DFT results

Within HSE, a pair made of a substitutional B atom and a substitutional N atom (BSi–NSi) in Si-I (charge -1, spin 1/2, about C3v symmetry, nucleus: Si with 1 B at 2.01 Å and 3 Si at 2.36 to 2.38 Å, 2.01 Å from the atom with the most spin, mean of 3 alike) (remark: sensitive to the k-mesh; the isotropic part lacks core polarization) is found to have an eigenvalue of A(²⁹Si) closest to zero of 27.1 MHz, a ²⁹Si hyperfine parameter A2 (principal values ordered by magnitude) of 27.8 MHz and a silicon-29 hyperfine interaction along the principal axis of strongest coupling of 29.4 MHz.
A vacancy of C next to a vacancy of C in 3C-SiC [F-43m] (3C polytype, charge +1, spin 1/2, about Cs symmetry, nucleus: Si with 4 C at 1.88 to 1.92 Å, 3.1 Å from the atom with the most spin, mean of 2 alike) was studied in HSE (remark: the isotropic part lacks core polarization), where its eigenvalue of A(²⁹Si) closest to zero equals -7.48 MHz, its ²⁹Si hyperfine parameter A2 (principal values ordered by magnitude) equals -7.57 MHz and its silicon-29 hyperfine interaction along the principal axis of strongest coupling equals -10.2 MHz.